Pd6CuAuIn2 (space group P-1) (2 + 2 superlattice) was studied in r²SCAN, where its density of electronic states g(E) within roughly 0.4 eV on either side of the Fermi level equals 0.380 states/eV per atom.